r2SCAN on HSE06 geometries run on alpha-quartz silica [P3221], H_{i}-Va_{Si}, charge 0, spin 1/2, about C1 symmetry, nucleus: O with 2 Si at 1.69 to 1.70 Å, part of the defect, 2.9 Å from the atom with the most spin finished: C_Q(¹⁷O) = -7.67 MHz, spin density integrated over the atom's Voronoi cell = 0.000 electrons